Computed values

formula  system  theory  quadrupole coupling eQVzz/h of ²⁷Al [MHz]  net spin on the atom (in its Voronoi cell) [electrons]
w-AlN  hafnium-on-aluminum substitution, charge 0, spin 1/2, about Cs symmetry, nucleus: Al with 4 N at 1.87 to 1.90 Å, 5.33 Å from the atom with the most spin, mean of 2 alike  r²SCAN on HSE06 geometries  2.19  0.008